{"formula": "monoclinic C₆H₈N₂O₂", "sg": "P2₁/c, #14", "xc": "HSE06+D3(BJ)", "electron band mass [m₀]": 2.49}
{"formula": "CsKInBi", "sg": "R3m", "case": "at 1.5 GPa", "xc": "HSE06 hybrid DFT", "electron band mass [m₀]": 0.38}